Computed values

Formula  Symmetry  Method  Electrons per atom (filled shells, Tl 6s)  Band centre from the valence band top (filled shells, Tl 6s) [eV]  Electrons per atom (filled shells, Tl 6p)  Electrons per atom (filled shells, Mo 4d)  Band centre from the valence band top (filled shells, Mo 4d) [eV]  Electrons per atom (filled shells, Cl 3p)
LiTl2MoCl6  R-3m, no. 166  r2SCAN+U+rVV10  2.0  -3.38  0.7  4.6  -2.68  5.5